First-principles data

Pb2AlNbO6 (Pmm2); WC; calculated direct gap Eg,dir 1.278 eV
Zn3S2Te (P3m1); DFT (PBEsol); bulk modulus B0 66 GPa
Cd3Zn3STe5 (P3m1); r2SCAN meta-GGA; hole effective mass (harmonic mean over directions) 0.287 m₀
tetraindium triselenide (In4Se3) (R-3m); PW91 (remark: doubtful: it includes the strain energy of another functional's geometry); formation enthalpy -0.44 eV atom⁻¹